| Compound | Symmetry | System | Theory | Result |
|---|---|---|---|---|
| olivine-type LiScSiO4 | - | (010)-oriented surface, top layer a half layer of Li, then O | r2SCAN meta-GGA | displacement of surface lithium atoms away from the middle of the slab -0.11 Å |
| chromium diselenide | P-3m1 | - | r²SCAN+rVV10 | nearest-neighbour bond length d(Cr–Se) 2.49 Å |